DFT results

[HSE06] Mg2Ti3O8 (space group P4_332, no. 212): magnetic moment = 0.00 μB/atom